Simulation summary

crystal & case & theory & remark & result \\
\hline
clean (110) facet of W & reaction HfCp2Me2 → Hf(C5H5)2Me* + Me* (HfCp2Me2 = bis(cyclopentadienyl)dimethylhafnium) at a full inhibitor layer of pyridine (bound by pyridine → C5H4N* + ½ H2; 4.7 per nm²), 1.48 nm² surface unit cell, gas-phase pressure of 10 Pa & transition-state theory on r²SCAN+rVV10 & not checked against measurements; a higher saddle may lie on the way; the reference layer relaxed to a lower form; with estimated vibrations & log10 of the net rate per site in s⁻¹, ignoring competing reactions (150 °C) -34.4; log10 of the net rate per site in s⁻¹, ignoring competing reactions (250 °C) -28.6; log10 of the net rate per site in s⁻¹, ignoring competing reactions (350 °C) -24.6 \\
a-SiO2 with an OH site density of 4.1 sites/nm² & reaction O-H* + HfCp(NMe2)3 → O-Hf(C5H5)(NMe2)2* + HNMe2 (HfCp(NMe2)3 = (cyclopentadienyl)tris(dimethylamido)hafnium) at a full inhibitor layer of 1,3-dimethylimidazol-2-ylidene (bound by IMe + H* → C5H9N2*; 0.7 per nm²), 1.45 nm² surface unit cell, gas-phase pressure of 10 Pa & transition-state theory on rev-vdW-DF2//r²SCAN+rVV10 & not checked against measurements; an unconfirmed saddle; one patch of a glass that a learned potential made; the separated products may be too high; the slab has a lower form; with estimated vibrations & log10 of the net rate per site in s⁻¹, ignoring competing reactions (150 °C) 4.1; log10 of the net rate per site in s⁻¹, ignoring competing reactions (250 °C) 4.0; log10 of the net rate per site in s⁻¹, ignoring competing reactions (350 °C) 3.6 \\
a-HfO2 with an OH site density of 6.7 sites/nm² & reaction C6H15OSi* + H* → C6H16OSi at a full inhibitor layer of butyl(dimethylamino)dimethylsilane (bound by SiMe2(nBu)(NMe2) + H* → SiC6H15* + C2H7N; 2.5 per nm²), 1.19 nm² periodic slab model & transition-state theory on ωB97M-V//r²SCAN+rVV10 & r2SCAN+rVV10 missed its lab check on layers' densities and losses; crowded by its periodic images; one patch of a glass that a learned potential made; other bonds change too; the loss may only thin the layer & log10 of the net rate per site in s⁻¹, ignoring competing reactions (150 °C) -0.5; log10 of the net rate per site in s⁻¹, ignoring competing reactions (250 °C) 3.6; log10 of the net rate per site in s⁻¹, ignoring competing reactions (350 °C) 6.3; log10 of the net rate per site in s⁻¹, ignoring competing reactions (450 °C) 8.3 \\
OH- and NH-terminated β-Si3N4(0001) (6.0 OH/nm², 6.0 NH/nm²) & reaction Ru(dmbd)(CO)3 → Ru(dmbd)(CO)2* + CO (Ru(dmbd)(CO)3 = tricarbonyl(2,3-dimethylbutadiene)ruthenium), 1.50 nm² surface unit cell, gas-phase pressure of 10 Pa & transition-state theory on ωB97M-V//r²SCAN+rVV10 & r2SCAN+rVV10 missed its lab check on sticking probabilities; the slab has a lower form; with estimated vibrations & log10 of the net rate per site in s⁻¹, ignoring competing reactions (150 °C) -10.7; log10 of the net rate per site in s⁻¹, ignoring competing reactions (250 °C) -8.8; log10 of the net rate per site in s⁻¹, ignoring competing reactions (350 °C) -7.6; log10 of the net rate per site in s⁻¹, ignoring competing reactions (450 °C) -6.6 \\
bare TiN(100) & reaction MoCl5 → MoCl4* + Cl* at a full inhibitor layer of butylphosphonic acid (bound by BuPO3H2 → PC4H10O3* + ½ H2; 5.6 per nm²), less one molecule per cell,, 1.78 nm² cell, gas at 10 Pa & transition-state theory on r²SCAN+rVV10 & not checked against measurements; a product has no bond to the surface, and might desorb; an unconfirmed saddle; each molecule is taken to wait as the bound ion; the adsorbed precursor is ionized, so this holds only at about one per cell; the product can fall back, so it assumes a further step that takes 1 s; with estimated vibrations & log10 of the net rate per site in s⁻¹, ignoring competing reactions (250 °C) 1.6; log10 of the net rate per site in s⁻¹, ignoring competing reactions (400 °C) -0.1; log10 of the net rate per site in s⁻¹, ignoring competing reactions (550 °C) -2.7 \\
clean (0001) facet of Ru & reaction [CHO2]* + Ru(EtCp)2 → EtCp* + [CHO2]Ru(EtCp)* (Ru(EtCp)2 = bis(ethylcyclopentadienyl)ruthenium) at a full inhibitor layer of HCOOH (bound by HCOOH → CHO2* + ½ H2; 7.6 per nm²), 1.57 nm² surface unit cell, gas-phase pressure of 10 Pa & transition-state theory on optB88-vdW//r²SCAN+rVV10 & not checked against measurements; from a constrained structure, not a true saddle; its electronic state is in doubt; the final products' energy is unknown; with estimated vibrations & log10 of the net rate per site in s⁻¹, ignoring competing reactions (150 °C) -46.9; log10 of the net rate per site in s⁻¹, ignoring competing reactions (250 °C) -38.2; log10 of the net rate per site in s⁻¹, ignoring competing reactions (350 °C) -32.3 \\
a-Al2O3 with an OH site density of 7.2 sites/nm² & reaction O-H* + MoOCl4 → O-MoOCl3* + HCl, 1.11 nm² surface unit cell, gas-phase pressure of 10 Pa & transition-state theory on optB88-vdW//r²SCAN+rVV10 & r2SCAN+rVV10 missed its lab check on sticking probabilities; includes a surface proton's move; one patch of a glass that a learned potential made; other bonds change too; the slab has a lower form & log10 of the net rate per site in s⁻¹, ignoring competing reactions (150 °C) 4.2; log10 of the net rate per site in s⁻¹, ignoring competing reactions (250 °C) 4.2; log10 of the net rate per site in s⁻¹, ignoring competing reactions (350 °C) 4.1; log10 of the net rate per site in s⁻¹, ignoring competing reactions (450 °C) 4.1 \\
bare Mo(110) & reaction Ta(NtBu)(NMe2)3 → C10H26N4Ta* + H* (by C-H scission; Ta(NtBu)(NMe2)3 = (tert-butylimido)tris(dimethylamido)tantalum), 1.12 nm² cell, gas at 10 Pa & transition-state theory on r²SCAN+rVV10 & this method missed its lab check on sticking probabilities; crowded by its periodic images; with estimated vibrations & log10 of the net rate per site in s⁻¹, ignoring competing reactions (150 °C) 4.1; log10 of the net rate per site in s⁻¹, ignoring competing reactions (250 °C) 4.1; log10 of the net rate per site in s⁻¹, ignoring competing reactions (350 °C) 4.0; log10 of the net rate per site in s⁻¹, ignoring competing reactions (450 °C) 4.0 \\
hydroxylated m-ZrO2(-111) with 4.5 bridging OH/nm² & reaction O-H* + Ru(EtCp)(NC4H4) → O-Ru(EtCp)* + pyrrole (Ru(EtCp)(NC4H4) = (ethylcyclopentadienyl)(pyrrolyl)ruthenium), 1.33 nm² surface unit cell, gas-phase pressure of 10 Pa & transition-state theory on HSE06-D3(BJ)//r²SCAN+rVV10 & r2SCAN+rVV10 missed its lab check on sticking probabilities; a higher saddle may lie on the way; a lower path may exist & log10 of the net rate per site in s⁻¹, ignoring competing reactions (150 °C) -3.9; log10 of the net rate per site in s⁻¹, ignoring competing reactions (250 °C) -0.5; log10 of the net rate per site in s⁻¹, ignoring competing reactions (350 °C) 1.2; log10 of the net rate per site in s⁻¹, ignoring competing reactions (450 °C) 1.1 \\
AlN(0001) with 3/4 ML NH2 and 1/4 ML NH3 on the top-layer Al atoms & reaction Ru(tmm)(CO)3 → Ru(tmm)(CO)2* + CO (Ru(tmm)(CO)3 = tricarbonyl(trimethylenemethane)ruthenium), 1.00 nm² surface unit cell, gas-phase pressure of 10 Pa & transition-state theory on ωB97M-V//r²SCAN+rVV10 & r2SCAN+rVV10 missed its lab check on sticking probabilities; the polar slab has an unscreened field; the saddle may be that of another motion & log10 of the net rate per site in s⁻¹, ignoring competing reactions (150 °C) -18.2; log10 of the net rate per site in s⁻¹, ignoring competing reactions (250 °C) -14.7; log10 of the net rate per site in s⁻¹, ignoring competing reactions (350 °C) -12.3; log10 of the net rate per site in s⁻¹, ignoring competing reactions (450 °C) -10.5 \\
clean (111) facet of Cu & reaction HfCp(NMe2)3 → Hf(C5H5)(NMe2)2* + NMe2* (HfCp(NMe2)3 = (cyclopentadienyl)tris(dimethylamido)hafnium) at a full inhibitor layer of methanesulfonic acid (bound by MeSO3H → CH3SO3* + ½ H2; 5.4 per nm²), less one molecule per cell,, 1.48 nm² surface unit cell, gas-phase pressure of 10 Pa & transition-state theory on optB88-vdW//r²SCAN+rVV10 & not checked against measurements; an unconfirmed saddle; the inhibitors move aside, over an unknown barrier; the product can fall back, so it assumes a further step that takes 1 s; the reference layer relaxed to a lower form; with estimated vibrations & log10 of the net rate per site in s⁻¹, ignoring competing reactions (150 °C) -21.5; log10 of the net rate per site in s⁻¹, ignoring competing reactions (250 °C) -20.7; log10 of the net rate per site in s⁻¹, ignoring competing reactions (350 °C) -20.1 \\
a-Ta2O5 with an OH site density of 4.7 sites/nm² & reaction O-H* + MoO2Cl2 → O-MoO2Cl* + HCl at a full inhibitor layer of (dimethylamino)trimethylsilane (bound by SiMe3(NMe2) + H* → SiC3H9* + C2H7N; 3.9 per nm²), 1.27 nm² surface unit cell, gas-phase pressure of 10 Pa & transition-state theory on ωB97M-V//r²SCAN+rVV10 & not checked against measurements; from a constrained structure, not a true saddle; one patch of a glass that a learned potential made; the constraint may raise the top; the slab has a lower form; the true top may be higher; with estimated vibrations & log10 of the net rate per site in s⁻¹, ignoring competing reactions (250 °C) -20.4; log10 of the net rate per site in s⁻¹, ignoring competing reactions (400 °C) -16.2; log10 of the net rate per site in s⁻¹, ignoring competing reactions (550 °C) -13.6 \\